Computed values

- YLuO3 (P3m1), +1.5% biaxial strain parallel to (0001): DFT-PBE volume 13.6 Å³/atom